Calculated properties

Task: estimate the HSE12s result for monoclinic Hf2W (C2/m, No. 12).
Answer: density of states within about 0.2 eV of the Fermi energy 0.657 states/eV per atom

Q: What does r2SCAN give for rhombohedral Ga2GeO6Zn (R3, No. 146)?
A: The ΔH_f is -1.93 eV per atom.

Q: What does MS2 give for hexagonal OSc2Sn (P63/mmc, No. 194) (remark: doubtful: it includes the strain energy of another functional's geometry)?
A: The ΔH_f is -1.84 eV per atom.

Q: What does MACE-MPA-0 (machine-learned potential) give for HgZn3STe3 (R3m)?
A: The ΔH_f is -0.41 eV per atom.